HSE06 gives Br replacing O (site 1 of 2) in SiO2 (No. 182) (1 in 24) a computed widest DOS gap near the Fermi level EF of 3.875 eV, a computed HOMO-LUMO gap of 1.881 eV, a total spin moment ms of the cell of 1 μB and a largest atomic spin magnetic moment of 0.188 μB. In experiments on undoped SiO2 (quartz, P3121), the band gap is 9.0 eV (approximate).